Simulation summary

| Compound | Symmetry | Case | Theory | Result |
|---|---|---|---|---|
| β-Nb$_{2}$C | - | uniaxial [11-20] strain of -3% | PBEsol+DMFT | largest paramagnetic-state d-shell local moment at long times 0.096 μ_B; largest equal-time local magnetic moment of any d shell 1.692 μ_B; quasiparticle mass enhancement 1.085 |
| ordered Cd$_{0.8}$Hg$_{0.2}$Se$_{0.4}$Te$_{0.6}$ | R3m, #160 | uniaxial [11-20] strain of +2.4% | GGA-PBEsol | elastic strain energy 2.124 meV atom⁻¹; stress along the uniaxial loading direction (positive for tension) 0.947 GPa |
| PtNb$_{2}$S$_{6}$ | C2/m, #12 | external pressure of 1.5 GPa | TM | electronic DOS in a window of about ±0.2 eV centered on the Fermi energy 0.147 states/eV per atom |
| ordered Cd$_{0.2}$Zn$_{0.8}$S$_{0.2}$Se$_{0.8}$ | I-4m2, #119 | - | PET-OMat-S (machine-learned potential) | G$_{VRH}$ 24.76 GPa; Hill-averaged Young's modulus 64.59 GPa; elastic tensor component C$_{11}$ 93.74 GPa; elastic tensor component C$_{12}$ 25.55 GPa; elastic tensor component C$_{13}$ 44.86 GPa; elastic tensor component C$_{33}$ 77.31 GPa |
| Y2LuScS6 | C2/m | - | B3LYP | computed min. direct gap 2.305 eV |
| Ag$_{2}$InBS$_{4}$ | I-4, #82 | - | RPA@r2SCAN | ΔE$_{f}$ -0.5 eV atom⁻¹ |
| MoPt$_{2}$ | Immm, #71 | external pressure of 12 GPa | revTPSS | computed energy band gap 0.0 eV |
| ordered Hf$_{0.5}$Zr$_{0.25}$Ti$_{0.25}$N | Pmmm, #47 | - | MS1 | ΔE$_{f}$ -1.7 eV atom⁻¹ |